Simulation summary

[r²SCAN] 2H-WSe2: electron effective mass = 0.51 electron masses
[TASK] Li2GeWO6 [R3]: calculated excess of the least direct gap over the band gap in TASK = 0.39 eV
[r²SCAN] SrGa2Sb2O7 [R32] (remark: without LO-TO splitting): highest zone-center phonon = 888 cm⁻¹
[r2SCAN+rVV10] Zr2N2ICl [Pmm2]: formation energy = -1.89 eV per atom
[r²SCAN] Sr2BiScO6 [R-3]: density = 6.30 g/cm³, energy above competing phases = 7 meV/atom, cohesive energy = 5.36 eV/atom
[r²SCAN] BiTaO2F4 [I-4m2]: volume = 13.7 Å³ per atom
[PBEsol] CsCo2Se2 (cesium cobalt selenide) [I4/mmm]: density = 6.50 g/cm³, states at Fermi level = 0.82 per eV per atom
[r2SCAN+rVV10, harmonic] Zr2ONCl2 [R3m]: lowest optical phonon at Γ (negative if imaginary) by r2SCAN = 113 cm⁻¹, highest phonon at Γ without the LO shift by r2SCAN = 583 cm⁻¹, lowest phonon among the waves that double the cell (negative if imaginary) by r2SCAN = -305 cm⁻¹, frequency of the most imaginary phonon by r2SCAN (negative, or 0 if there is none) = -305 cm⁻¹, top of the phonon spectrum by r2SCAN = 593 cm⁻¹